GaN, Mo_i center, charge +3, spin 3/2, about Cs symmetry, nucleus: Ga with 4 N at 1.94 to 1.96 Å, 3.89 Å from the atom with the most spin / HSE06 (remark: the isotropic part lacks core polarization) / isotropic ⁶⁹Ga hyperfine coupling a 12.7 MHz / axial ⁶⁹Ga hyperfine coupling b (A∥ = a + 2b) 1.48 MHz
homogeneous gas-phase step Sn(N(CH3)2)4 + CH3 ⟶ CH4 + Sn(CH3NCH2)(N(CH3)2)3 / r2SCAN-D4//ωB97X-D3(BJ) / reaction enthalpy at 298 K -62.0 kJ/mol
titanium-doped In2O3 (Ia-3) containing 4.8×10²⁰ cm⁻³ of substitutional Ti_In (1.56% of that sublattice), periodic array of neutral dopants, site beside 6 O, at the undoped r2SCAN lattice, a competing form, moved to the site beside 6 O, site symmetry -3 / r²SCAN (remark: not checked against measurements) / energy relative to the preferred form with site symmetry 2 0.15 eV / mean nearest-neighbor distance of Ti 2.007 Å / displacement of Ti from the lattice site 0.00 Å
F-bearing amorphous SiO2, rearranged, one impact of a neutral 50 eV Ar atom, normal incidence, aimed at a point 0.1 Å from the middle of the widest gap between the top atoms, trajectory passing 1.84 Å from F 0.5 Å below the top and 1.56 Å from O 1.2 Å below the top, slab at 0 K, at peak force on the projectile / r2SCAN molecular dynamics (remark: the total energy wasn't well conserved; one trajectory, not a mean; a learned potential made the glass) / kinetic energy of the projectile 17.63 eV
the reaction AlH3(N(CH3)3)* → AlH2(N(CH3)3)* + H* on Al/Ni-terminated NiAl(110) precovered with 3.0 (EtCp) per nm², 1.64 nm² cell / harmonic transition-state theory on optB88-vdW//rev-vdW-DF2 (remark: the same calculation in rev-vdW-DF2 missed its lab check on clean surfaces' barriers; any barrier to entering the layer is left out; may be too fast, as any rise to the separated fragments isn't counted) / log10 of the reaction probability per collision from the gas (300 °C, if the layer doesn't block it) 0.0
a-In–Ga–Zn–O with cation ratio In:Ga:Zn = 2:3:1, Ga atom (neighbours O at 1.89, 1.92, 1.96 and 2.01 Å; H at 1.67 Å; nearest metal In at 3.13 Å; 1.67 Å from the defect) at interstitial H (charge -1; as H on metal; nearest metals Ga at 1.7 Å, In at 1.9 Å, Ga at 2.8 Å, Ga at 3.0 Å and Ga at 3.0 Å) / LAK ΔSCF on r2SCAN geometries (remark: not checked against measurements; a learned potential made the glass; usually not the lowest form at this charge; without the cell's charged background, about 0.2 eV higher per unit of positive charge) / core-level Ga 2p binding-energy shift (relative to its element's mean in the defect-free film) 0.07 eV
AlH(CH3) coadsorbed with a pre-existing Cp adlayer (3.0 per nm²) on Al/Sc-terminated Al3Sc(111), 2.03 nm² of surface per periodic cell / RPBE//rev-vdW-DF2 (remark: the same calculation in rev-vdW-DF2 missed its lab check on clean surfaces; the surface itself rearranges; an adsorbed state may be short-lived; may include a further rebuilding of the surface; the clean surface's cell may differ in width) / change in adsorption energy from the clean surface (positive if weaker) 0.38 eV
InP, nearest-neighbor Si_In–P_In pair, most stable geometry for each charge state / DD-r2SCAN (remark: the pair may not be bound) / relaxation volume (charge +3, Fermi level at the valence band top) -24.6 Å³ / relaxation volume (charge +3, Fermi level at the conduction band bottom) 17.5 Å³ / slope of the formation energy with tensile biaxial strain in the (001) plane (charge +3, Fermi level at the valence band top, minimum over orientations) 90 meV/% / slope of the formation energy with tensile biaxial strain in the (001) plane (charge +3, Fermi level at the valence band top, maximum over orientations) 118 meV/% / slope of the formation energy with tensile strain under uniaxial stress along [110] (charge +3, Fermi level at the valence band top, minimum over orientations) 45 meV/% / slope of the formation energy with tensile strain under uniaxial stress along [110] (charge +3, Fermi level at the valence band top, maximum over orientations) 63 meV/%
clean Al(111), surface Al atom (bonded to 11 Al, and to Zn of the adsorbate; 2.3 Å below the adsorbate-free surface's top heavy atom; one of 2 alike) beside the adsorbed product of the step ZnEt* → Zn* + Et* (earlier: ZnEt2 dissociates at its bond to Et), surface coverage 0.91 nm⁻² / r2SCAN ΔSCF on r2SCAN+rVV10 geometries (remark: its lab check passed, but had no case like this; the product may have lower forms) / core-level Al 2p3/2 binding energy (from the Fermi level, calibrated to one measured line) 72.68 eV / core-level Al 2p3/2 binding-energy shift (relative to the substrate's own line) 0.02 eV / initial-state part of the Al 2p3/2 shift (relative to the substrate's own line) 0.00 eV / final-state (screening) part of the Al 2p3/2 shift (relative to the substrate's own line) 0.02 eV
indium gallium oxide (amorphous, 1 In per 1 Ga), O vacancy holding one H (charge 0; as H on metal; the missing O was bonded to 3 In and 1 Ga; nearest metals Ga at 1.7 Å, In at 2.2 Å, In at 2.7 Å, In at 2.8 Å and Ga at 3.5 Å) / HSE06 on r2SCAN geometries (remark: not checked against measurements; a learned potential made the glass; this form is never the stable one in HSE06) / standard deviation of the whole ESR pattern from In, Ga and H hyperfine splittings 119.5 mT / standard deviation of the whole ESR pattern from In, Ga and H hyperfine splittings (without the nucleus that adds most) 80.8 mT / participation ratio of the spin (as a share of a cell of about 180 atoms) 0.034
gaseous WCl5(NH2), name: amidopentachlorotungsten / CCSD(T)//ωB97X-D3(BJ) (remark: not checked against measurements) / vertical ionization energy 10.39 eV / adiabatic ionization energy 9.51 eV / vertical electron affinity 3.52 eV / adiabatic electron affinity 3.81 eV / anion vertical detachment energy 3.96 eV
[WO3(C6H4NO2)(OH)]2− in water, distorted octahedral, singlet, ligand bound by 1 carboxyl O and 1 ring N; ligand, in any protonation state: picolinate / B3LYP-D4/C-PCM with no outer waters / highest harmonic wavenumber 3830 cm-1
indium zinc oxide (amorphous, 2 In per 1 Zn), Zn atom (neighbours O at 1.93, 1.94 and 2.06 Å; H at 1.74 Å; nearest metal Zn at 2.85 Å; 1.74 Å from the defect) at interstitial H (charge -1; as H on metal; nearest metals Zn at 1.7 Å, In at 1.9 Å, Zn at 2.8 Å, Zn at 3.0 Å and Zn at 3.4 Å) / LAK ΔSCF on r2SCAN geometries (remark: not checked against measurements; a learned potential made the glass; usually not the lowest form at this charge; includes a lasting rearrangement of the glass; without the cell's charged background, about 0.2 eV higher per unit of positive charge) / core-level Zn 2p binding-energy shift (relative to its element's mean in the defect-free film) 0.42 eV
MFM capacitor of tetragonal (P4mm) PbZr0.5Ti0.5O3 (001) with its Co-terminated CoAl(001) top and bottom electrodes shorted, 16 cation planes thick, ending in (Zr,Ti)O2 below and PbO above, ordered alloy, CsCl-type CoAl strained to fit the film, abrupt single-domain model, at the bottom electrode / LDA on r2SCAN+rVV10 geometries (remark: the same calculation in r2SCAN+rVV10 missed its lab check; sensitive to spin; a band edge may be pinned at the Fermi level; a band edge is near the Fermi level in r2SCAN+rVV10, so carriers may spill into the film; includes any change in the interface's bonding) / change in the electron barrier on polarization switching (pointing away from the electrode minus toward it) 1.09 eV
4H-SiC, vanadium replacing Si neighboring P replacing C, 4H polytype, charge +2, on the C site with 4 Si at 1.89 Å and the Si site with 4 C at 1.88 to 1.89 Å, atom: P with 3 Si at 2.18 Å and 1 V at 2.34 Å, part of the defect / PBEsol ΔSCF on r2SCAN geometries (remark: such values missed their lab check, which had only other elements) / core-level P 2p binding-energy shift (relative to P on Si's site at charge +1) -2.65 eV
amorphous In-Ga-Zn oxide (In:Ga:Zn = 5:1:6), Zn atom (bonded to 4 O at 1.96 to 2.06 Å), defect-free, quenched sample 6 / r²SCAN (remark: such values missed their lab check; a learned potential made the glass) / quadrupole coupling C_Q of ⁶⁷Zn 20.6 MHz / field-gradient asymmetry η 0.32
(Mg, Sn) co-doped layered hexagonal GaN with 25% Mg and 25% Sn on the cation sites, layers held flat, fully relaxed, single Ga24Mg12Sn12N48 SQS / r2SCAN+rVV10 / effective coordination number of Ga 3.7 / mean bond length of Ga 1.976 Å / effective coordination number of Mg 4.3 / mean bond length of Mg 2.117 Å / effective coordination number of Sn 4.5 / mean bond length of Sn 2.100 Å
VAl3 in No. 139, (101) face, D0_22 structure, 17.0 Å slab relaxed in a 1×1 surface cell, cleaved between planes 0.85 Å apart, Al-terminated on both sides, one face, outermost Al atom / r²SCAN (remark: r2SCAN probably overstates the clean faces' magnetism) / outward displacement from the bulk site (the lower of its 2 distinct values) -0.09 Å / outward displacement from the bulk site (the higher of its 2 distinct values) 0.12 Å / lateral displacement from the bulk site (the lower of its 2 distinct values) 0.05 Å / lateral displacement from the bulk site (the higher of its 2 distinct values) 0.08 Å / Bader charge (the lower of its 2 distinct values) -0.07 e / Bader charge (the higher of its 2 distinct values) 0.00 e
Hf in place of one Ti atom 2.8 Å below the Si/Ti-terminated C54-TiSi2(131) surface, axes a < b < c / rev-vdW-DF2 / height of Hf above the clean surface's top atoms -2.78 Å / displacement of Hf from the lattice site 0.05 Å / distance from Hf to the nearest Si 2.62 Å / distance from Hf to the nearest Ti 3.10 Å / Bader charge of Hf 1.15 e / largest displacement of a host atom 0.12 Å
an O vacancy near the interface of monoclinic HfO2(001) on amorphous SiO2, 2.2 Å into the amorphous SiO2 from interface 1, total charge 0, reaction: among the atoms of Si-Si + HCl, a step that breaks Si-Si and Cl-H and forms Hf-Cl, Hf-O, Si-Cl, Si-O and Si-H / RPBE (remark: one path at one site in one model; a more direct path may be much lower; HSE06 and r2SCAN have different tops; r2SCAN's zero-point terms may not suit the hybrids; not checked against measurements) / energy of the transition state relative to the neutral site alone and HCl in the gas 2.13 eV
clean Ru(0001), band of the antisymmetric N-C stretch of CH3 bonded to N (mixed with the rock of CH3 bonded to N; the lower in wavenumber of 2 such; 2 modes per cell) at the reacting site after the step Ta(NMe2)5 → Ta(NMe2)4* + NMe2*, cell covering 1.0 square nanometres / PBEsol (remark: another conformer than in r2SCAN+rVV10; the product may have lower forms) / mean length of the stretching bonds 1.456 Å
Ge_3≡Ge• + H near the GeO2/Ge(001) interface, in the germanium, 1.4 Å away from interface 2 / r²SCAN (remark: one site in one model; a lower structure may be missing; not checked against measurements) / passivation reaction energy (negative if exothermic) exchanging atoms with H2 molecules (Fermi level at mid-gap of Ge) -0.29 eV
hydroxylated hexagonal La2O3(0001) (10.0 OH/nm²), N atom (in C6H18N3Zr; bonded to 2 C and Zr; accepting an H bond from O; one of 3 alike) of the adsorbed product of the step O-H* + Zr(NMe2)4 → O-Zr(NMe2)3* + HNMe2, surface coverage 0.83 nm⁻² / HSE06 ΔSCF on r2SCAN+rVV10 geometries (remark: not checked against measurements; one of several forms of this termination; the surface is metastable, as it has a lower form; the product may have lower forms; a little less sure, as it converged slowly) / core-level N 1s binding-energy shift (relative to N bonded to 2 C and Zr in gaseous Zr(NMe2)4) -1.90 eV
clean Ta(110), surface Ta atom (bonded to H and 10 Ta; level with the adsorbate-free surface's top heavy atom; one of 4 alike) beside reacted PH3 (split into P (on Ta) and 3 × H (on Ta)), surface coverage 0.81 nm⁻² / r2SCAN ΔSCF on r2SCAN+rVV10 geometries (remark: its lab check passed, but had no case like this; other products may be lower) / core-level Ta 4f7/2 binding energy (from the Fermi level, calibrated to one measured line) 21.88 eV / core-level Ta 4f7/2 binding-energy shift (relative to the substrate's own line) 0.31 eV / initial-state part of the Ta 4f7/2 shift (relative to the substrate's own line) 0.40 eV / final-state (screening) part of the Ta 4f7/2 shift (relative to the substrate's own line) -0.09 eV
the aqueous cleavage of the Ge-O bond of Ge(OH)3-OSiH3 (a cluster model of SiGe's oxide) by HF2⁻, no further explicit waters, etchant at 1 mol/L, associative path / ωB97M-V/SMD//B3LYP-D4 (remark: this method missed its lab check; with so few waters the separated reactants lie too high, so the etchant seems too reactive) / Gibbs energy of the reactant complex relative to the separated reactants (25 °C) -3.4 kJ/mol / Gibbs energy of the first transition state relative to the separated reactants (Ge-F forms, 25 °C) 1.7 kJ/mol / Gibbs energy of the intermediate relative to the separated reactants (adduct, 25 °C) -8.3 kJ/mol / Gibbs energy of the second transition state relative to the separated reactants (Ge-O breaks and H transfer, 25 °C) 21.7 kJ/mol / Gibbs energy of the product complex relative to the separated reactants (25 °C) -29.8 kJ/mol
the reaction HCOOH* → HCOO* + H* on Mo(321) precovered with 5.4 I per nm², 1.11 nm² cell / RPBE//rev-vdW-DF2 (remark: the layer rearranges into a higher form than its reference, and a lower one may exist; the reactant is unbound in this method, so this means little) / activation barrier from the adsorbed reactant 0.09 eV
reaction Mo2N(s) + MoCl4(g) → 2 MoCl2(s) + MoN(s) / rev-vdW-DF2 (remark: this method missed its lab check, putting depositions too far uphill) / electronic reaction energy -2.56 eV / reaction free energy with each gas at 1 bar (200 °C) -1.28 eV / reaction free energy with each gas at 1 bar (300 °C) -1.04 eV / reaction free energy with each gas at 1 bar (400 °C) -0.79 eV
monoclinic P21/c Hf0.25Zr0.75O2 with 6.25% cation-site Y doping and 1.56% of O sites vacant for charge compensation, fully relaxed, single Zr23Hf7Y2O63 SQS / r2SCAN+rVV10 (remark: not checked against measurements) / mean optical permittivity 4.71
gaseous TiF4(CO), name: carbonyltetrafluorotitanium / ωB97M-V//ωB97X-D3(BJ) / change in the anion's energy on relaxing from the neutral's geometry (the anion is in loosely held pieces) -1.00 eV
hydroxylated Al2O3(0001) of the α phase, with 15.3 bridging OH groups per nm², reaction O-AlMeCl* + H2O2 → O-AlCl(OMe)* + H2O (oxidant's insertion; following O-H* + AlMe2Cl → O-AlMeCl* + CH4; the grafted Al is bonded to one O and two OH of the surface), calculated in a cell of 1.37 square nanometers / r2SCAN+rVV10 (remark: a structure isn't fully relaxed) / zero-point correction to the activation barrier (from the adsorbed state) -0.04 eV / zero-point correction to the transition-state energy (relative to the separated reactants) 0.04 eV
aqueous-phase Si–O bond breaking by H3PO4 in the Si(OH)3-OC(O)CH3 cluster modelling deposited SiO2, extra explicit waters: 3, etchant: 1 M, mechanism: associative / r2SCAN-D4/SMD//B3LYP-D4 (remark: this method missed its lab check; in ωB97M-V/SMD it lies below a neighboring minimum, so is no barrier from that side) / Gibbs energy of the second transition state relative to the separated reactants (Si-O breaks and 2 H transfers, 25 °C) 9.1 kJ/mol
Si-O bond rupture in Si(OH)3-OH induced by OH⁻ in aqueous solution, extra explicit waters: 6, etchant: 1 M, mechanism: associative / ωB97M-V/C-PCM//B3LYP-D4 (remark: this method missed its lab check) / Gibbs energy of the reactant complex relative to the separated reactants (25 °C) -18.3 kJ/mol / Gibbs energy of the first transition state relative to the separated reactants (Si-O forms and H transfer, 25 °C) 34.0 kJ/mol / Gibbs energy of the intermediate relative to the separated reactants (adduct, 25 °C) 6.1 kJ/mol / Gibbs energy of the second transition state relative to the separated reactants (Si-O breaks and H transfer, 25 °C) 35.6 kJ/mol / Gibbs energy of the product complex relative to the separated reactants (25 °C) -18.6 kJ/mol